GaAl2N3 (space group No. 59) by MACE-MPA-0 (machine-learned potential) -> E_form -0.8 eV/atom
3C-SiC (space group F-43m) by r2SCAN meta-GGA (remark: doubtful: it includes the strain energy of another functional's geometry) -> total energy with respect to the P63mc structure (form 1) -0.01 meV atom⁻¹